Calculated properties

formula & space group & case & method & result & lab value \\
\hline
Rb$_{2}$PtSb$_{2}$ & Cmcm & - & DFT (PBE) & ρ 5.41 g/cm3; E$_{compound}$ − E$_{competing}$ phases -67 meV per atom; atomisation energy per atom 2.96 eV per atom & - \\
KNiF$_{4}$ & Cmcm & - & r2SCAN+U & ρ 3.42 g/cm3; E$_{compound}$ − E$_{competing}$ phases 58 meV per atom & - \\
LaO$_{2}$ & Pa$\bar{3}$ & - & DFT (PBE) & ρ 5.62 g/cm3; E$_{compound}$ − E$_{competing}$ phases 395 meV per atom; atomisation energy per atom 5.99 eV per atom & - \\
Mn$_{3}$As$_{2}$ & P4/nmm & - & DFT (r2SCAN) & ρ 5.10 g/cm3; atomisation energy per atom 3.36 eV per atom; Fermi-level density of states 0.11 per eV per atom & - \\
KPt$_{2}$Si & P4/mmm & non-spin-polarized & DFT (r2SCAN) & ρ 8.60 g/cm3; atomisation energy per atom 4.65 eV per atom; Fermi-level density of states 0.20 per eV per atom & - \\
Co3Be2P & P-3m1 & - & DFT (PBE) & ρ 6.84 g/cm3; E$_{compound}$ − E$_{competing}$ phases -72 meV per atom; atomisation energy per atom 4.83 eV per atom; Fermi-level density of states 0.42 per eV per atom & - \\
CsMoCl$_{4}$ & C2/m & - & r2SCAN+U+rVV10 & ρ 3.72 g/cm3; E$_{compound}$ − E$_{competing}$ phases 96 meV per atom & - \\
Bi$_{2}$Sn$_{2}$Ge$_{5}$Te$_{10}$ & R3m & - & r2SCAN+rVV10 & ρ 6.79 g/cm3; E$_{compound}$ − E$_{competing}$ phases 37 meV per atom; atomisation energy per atom 3.16 eV per atom & - \\
Li2RhAl & F-43m & - & DFT (PBE) & ρ 4.43 g/cm3; E$_{compound}$ − E$_{competing}$ phases 56 meV per atom; atomisation energy per atom 3.58 eV per atom; Fermi-level density of states 0.33 per eV per atom & - \\
LiSbSe$_{2}$ & R$\bar{3}$m & - & DFT (r2SCAN) & ρ 5.12 g/cm3; atomisation energy per atom 2.99 eV per atom & - \\
CoMn$_{2}$F$_{6}$ & C2/m & - & r2SCAN+U & ρ 4.44 g/cm3; E$_{compound}$ − E$_{competing}$ phases 25 meV per atom & - \\
NaMn$_{3}$SbO$_{6}$ & C2 & - & r2SCAN+U & ρ 4.95 g/cm3; E$_{compound}$ − E$_{competing}$ phases 44 meV per atom & - \\
La$_{2}$FeIrO$_{6}$ & P2$_{1}$/c & - & r2SCAN+U & ρ 8.29 g/cm3; E$_{compound}$ − E$_{competing}$ phases 29 meV per atom & - \\
TaSeS & P$\bar{3}$m1 & - & r2SCAN+rVV10 & ρ 7.73 g/cm3; E$_{compound}$ − E$_{competing}$ phases 2 meV per atom; Fermi-level density of states 0.45 per eV per atom & - \\
La$_{3}$BiO$_{4}$Cl$_{4}$ & P4mm & - & r2SCAN+D3 & ρ 6.01 g/cm3; E$_{compound}$ − E$_{competing}$ phases 18 meV per atom & - \\
TmPt$_{2}$Si$_{2}$ & P4/nmm & - & DFT (PBE) & ρ 11.90 g/cm3; E$_{compound}$ − E$_{competing}$ phases -49 meV per atom; Fermi-level density of states 0.47 per eV per atom & - \\
KCd2IO6 & R3 & - & DFT (r2SCAN) & ρ 5.65 g/cm3; E$_{compound}$ − E$_{competing}$ phases -4 meV per atom; atomisation energy per atom 3.16 eV per atom & - \\
BaAu$_{2}$SiS$_{4}$ & I222 & - & r2SCAN+rVV10 & ρ 5.95 g/cm3; atomisation energy per atom 4.35 eV per atom & - \\
Ca13Ni6 & Im-3 & - & DFT (r2SCAN) & ρ 2.59 g/cm3; atomisation energy per atom 2.89 eV per atom; Fermi-level density of states 0.485 per eV per atom & - \\
LiRhPtAs & P4/nmm & - & DFT (r2SCAN) & ρ 11.61 g/cm3; E$_{compound}$ − E$_{competing}$ phases 174 meV per atom; atomisation energy per atom 4.32 eV per atom; Fermi-level density of states 0.51 per eV per atom & - \\
NbCoB$_{2}$ & Pnma & - & DFT (r2SCAN) & ρ 7.59 g/cm3; atomisation energy per atom 6.49 eV per atom; Fermi-level density of states 0.36 per eV per atom & - \\
Yb$_{2}$LuO$_{2}$(BO$_{3}$) & P2/m & - & DFT (r2SCAN) & ρ 8.60 g/cm3; atomisation energy per atom 6.38 eV per atom; Fermi-level density of states 0.31 per eV per atom & - \\
CeTa$_{2}$B$_{6}$ & Immm & non-spin-polarized & DFT (PBE) & ρ 9.41 g/cm3; atomisation energy per atom 7.05 eV per atom; Fermi-level density of states 0.64 per eV per atom & - \\
As4S & Cmcm & - & DFT (r2SCAN) & ρ 3.99 g/cm3; E$_{compound}$ − E$_{competing}$ phases 40 meV per atom; atomisation energy per atom 2.91 eV per atom & As4S (duranusite, Pmna): density 4.53 g/cm³ \\